Calculated properties

BaVOF$_{4}$ (Fdd2, orthorhombic) by r2SCAN+U => magnitude of e²qQ/h at the V site 7.09 MHz, highest-frequency V NQR line 1.48 MHz, principal component of the electric field gradient at the oxygen site -2.07 ×10²¹ V/m², quadrupole asymmetry parameter for oxygen 0.41, magnitude of e²qQ/h at the O site 1.28 MHz, highest-frequency O NQR line 0.374 MHz
NiCo$_{2}$Se$_{4}$ (Fd$\bar{3}$m, cubic) by r2SCAN => quadrupole asymmetry parameter for selenium 0.00
Sc$_{2}$HfNi$_{3}$ (Cmmm, orthorhombic) by r2SCAN => magnitude of e²qQ/h at the Hf site 331 MHz, highest-frequency Hf NQR line 64.0 MHz
Lu$_{2}$MgWO$_{6}$ (P1, triclinic) by r2SCAN+U => conduction-band effective mass 15° off the bc-plane normal 7.2 m0, electron effective mass in a direction tilted 18 degrees from the perpendicular to the ab plane 11 m0, effective mass of electrons at an angle of 4° to the crystallographic b axis 32 m0